Within PET-OMAD-S (machine-learned potential), Zn$_3$Na$_2$Te$_4$ (P$\bar{4}$3m, no. 215) is found to have a formation energy per atom of -0.41 eV per atom. Al$_2$SbAs (P$\bar{4}$m2, no. 115) (superlattice with 3/3 periodicity) was studied in PET-OMAD-S (machine-learned potential), where its VRH shear modulus G equals 30.61 GPa and its Young's modulus (Voigt–Reuss–Hill average) equals 78.09 GPa. Within PBE, K2PtSe2 (Immm) is found to have an effective mass of electrons of 0.49 m_e. Mg3AsP (Cmme) (1 + 1 superlattice) was studied in PBEsol, where its formation energy per atom equals -0.46 eV per atom. Tl$_2$Eu (P6$_3$/mmc, no. 194) was studied in LAK (remark: doubtful), where its near-Fermi-level density of states (DOS, window half-width ≈ 0.4 eV) equals 0.580 states/eV per atom and its spin polarization around the Fermi energy equals 73.59 %. Within MACE-MPA-0 (machine-learned potential), Ni$_4$GaGeAl$_2$ (P4/mmm, no. 123) (superlattice with 2/2 periodicity) is found to have an atomic volume of 12.3 Å³ per atom. Within PBE, Cd2MgZnSeTe3 (Pmm2) (2 + 2 superlattice) is found to have an atomic volume of 32.3 Å³ per atom. Within HSE06@PBE, GaAlB$_4$N$_6$ (Pm, no. 6) (superlattice with 2/2 periodicity) is found to have a calculated bandgap energy of 4.14 eV. TiFeSn (F-43m) was studied in LDA, where its net magnetization equals 0.43 Bohr magnetons per atom. Within HSE06, Sc$_2$YN$_3$ (P$\bar{3}$m1, no. 164) (remark: doubtful: the step to a band edge, which was taken from another method's bands, may not hold here) is found to have a calculated bandgap energy of 0.90 eV. Within HSEsol, a sheet of Al$_2$SeS (2L, θ = 0°, Se-over-hollow registry) (remark: doubtful) is found to have a VBM depth below vacuum of 6.39 eV. Ni$_2$SeTe (P$\bar{6}$m2, no. 187) was studied in r²SCAN (remark: doubtful: it includes the strain energy of another functional's geometry), where its formation energy per atom equals -0.18 eV per atom. Within LDA, Sn$_2$KCsP$_2$ (P3m1, no. 156) (superlattice with 1/1 periodicity) is found to have an effective mass of electrons of 0.15 m_e. Within LDA, a sheet of TiSe$_2$ (titanium(IV) selenide) (2L, θ = 180°, Se aligned over a deeper Se atom) is found to have a near-Fermi-level density of states (DOS, window half-width ≈ 0.2 eV) of 0.314 states/eV per atom and an adhesion energy between the two layers of 0.235 J/m2. Within LDA, a sheet of Tl$_2$PbGeTe$_2$ (2L, θ = 180°, Te atop Tl) is found to have a calculated bandgap energy of 0.00 eV. A sheet of CaCl2 (two layers, parallel, Cl over a deeper Cl) was studied in PBE+D3(BJ), where its calculated E$_g$^dir equals 5.841 eV.